We ran DFT (PBE) on NbMo2 (space group Fmmm) and found that its cell volume per atom is 16.4 Å³ per atom.